[LAK on r²SCAN geometries] InGaZnO₄ quenched into the amorphous state at 3 K ps⁻¹, Ga atom (bonded to 4 O at 1.83 to 1.91 Å), defect-free, quenched sample 3 (remark: such values missed their lab check; a learned potential made the glass): quadrupole coupling C_Q of ⁷¹Ga = -10.6 MHz